In the lab, Ge (4-coordinated, Fd-3m) shows a bulk modulus of 75 GPa.
Q: What does r2SCAN give for 2H-germanium?
A: The dω/dP of the highest-frequency phonon is 4.3 cm-1/GPa, the Grüneisen parameter of the highest-frequency mode is 1.03, the minimum Grüneisen coefficient of vibrational modes with wavenumbers of at least 50 cm-1 is -1.2 and the K is 71 GPa.

Task: estimate the r2SCAN result for LaMg2Ni9 (R-3m).
Answer: dω/dP of the highest-frequency phonon 5.6 cm-1/GPa, Grüneisen parameter of the highest-frequency mode 2.41, minimum Grüneisen coefficient of vibrational modes with wavenumbers of at least 50 cm-1 0.0 and K 140 GPa

Q: What does r2SCAN give for MgTiIrGa (F-43m)?
A: The dω/dP of the highest-frequency phonon is 2.8 cm-1/GPa, the Grüneisen parameter of the highest-frequency mode is 1.33, the minimum Grüneisen coefficient of vibrational modes with wavenumbers of at least 50 cm-1 is 1.33 and the K is 162 GPa.

Task: estimate the r2SCAN result for ordered CuAlSe₁.₅S₀.₅ (C2, monoclinic).
Answer: dω/dP of the highest-frequency phonon 8.3 cm-1/GPa, Grüneisen parameter of the highest-frequency mode 1.53, minimum Grüneisen coefficient of vibrational modes with wavenumbers of at least 50 cm-1 -0.9 and K 76 GPa